Q: What does WC give for a (0001) slab of sapphire (aluminium oxide) (4.3 Å film)?
A: The electron affinity (EA) is 2.17 eV.
In experiments on Al2O3 (phase not stated), the electron affinity is 1.92 eV.

Q: What does DFT-PBEsol give for the (110) surface of MgZnO2 (space group P4/mmm) (12.6 Å film)?
A: The electron affinity (EA) is 2.93 eV.

Q: What does DFT (LDA) give for a two-dimensional (2D) nanosheet of CdI2-type tin(IV) selenide (1 layer)?
A: The electron affinity (EA) is 5.43 eV.
When SnSe2 (P-3m1) is measured, the electron affinity is 5.18 eV (n-type).

Q: What does DFT (LDA) give for a slab model of the (010) surface of KO₃Cl (about 8 Å thick, with Se for the outermost O)?
A: The electron affinity (EA) is 3.65 eV.

Q: What does DFT-r2SCAN give for In₂BP₂As (100) (space group I4̄m2, tetragonal) (3.8 Å film)?
A: The electron affinity (EA) is 3.99 eV.

Task: estimate the vdW-DF result for ilmenite-type zinc metagermanate (112̄0) (7.5 Å film).
Answer: electron affinity (EA) 5.06 eV

Task: estimate the DFT (LDA) result for lonsdaleite germanium (112̄0) (8.0 Å film, hydrogen-capped).
Answer: electron affinity (EA) 3.45 eV

Task: estimate the PBE0 result for 4H-zinc(II) sulfide (112̄0) (7.6 Å film).
Answer: electron affinity (EA) 2.67 eV
Experimentally, ZnS (cubic, F-43m) has an electron affinity of 3.9 eV (298 K).